DFT results

formula	system	theory	remark	C_Q(¹⁷O) [MHz]	quadrupolar asymmetry parameter η$_{Q}$
amorphous InGaZnO4	O atom (bonded to 2 Ga and 1 Zn; 2.61 Å from the defect) at interstitial H (charge -1; as H on metal; nearest metals Zn at 1.7 Å, Zn at 1.7 Å, Ga at 2.8 Å, Zn at 3.4 Å and Ga at 3.5 Å)	DFT-r2SCAN	such values missed their lab check; a learned potential made the glass; usually not the lowest form at this charge; includes a lasting rearrangement of the glass	4.26	0.15